Simulation summary

Crystal  Space group  Case  Method  Remark  Result
Se₃Ta₂  No. 11  -  r²SCAN  -  shortest center-to-vertex distance in the Ta coordination polyhedron 2.514 Å; largest Ta–ligand distance in the first coordination shell 3.073 Å
Au₂P₂S₃Se  No. 8  -  optB88-vdW  -  density of electronic states g(E) within roughly 0.4 eV on either side of the Fermi level 0.142 states/eV per atom
Al₃Au₂  No. 164  -  PBEsol  -  lowest zone-center optical phonon frequency (negative if imaginary) 40.06 cm-1
BaCuIrNi  No. 160  +1.6% (0001) biaxial strain  mBEEF  -  computed energy gap 0.00 eV
Y2HfIn2  Immm  -  PBEsol  -  formation enthalpy -0.28 eV per atom
HgMgO₆Zn₄  No. 5  -  PBEsol  doubtful: the cell and its end members may not have kept one structure  enthalpy of mixing ΔH_mix from the C2/m end members Mg₅HgO₆ and Zn₅HgO₆ -0.734 meV per atom
I₄KRb₂Tl  No. 10  -  r²SCAN  -  lowest zone-center optical phonon frequency (negative if imaginary) 23.41 cm-1
Ba2PtCu  Amm2  -  PBEsol  -  Poisson's ratio (Hill) 0.299; longitudinal wave velocity of the polycrystalline aggregate 2.632 km s⁻¹; S-wave velocity of the polycrystalline material 1.410 km s⁻¹; Debye temperature Θ_D from the average sound velocity 152.5 K
wolframite-type O₄ScTa  -  uniaxial [010] strain of -1%  HSE06  -  atomic volume 11.6 A^3/atom
AgBiOSe  P4/nmm  -1.5% biaxial strain in the (110) plane  HSE06  -  computed min. direct gap 1.324 eV; strain energy E_s 4.195 meV per atom; half-trace of the in-plane stress tensor (compression negative) -2.426 GPa
AgPd₂Sc  No. 123  -  PBEsol  -  formation enthalpy -0.71 eV per atom
Ag₂IrTi  No. 123  -  SCAN  -  atomic volume 15.6 A^3/atom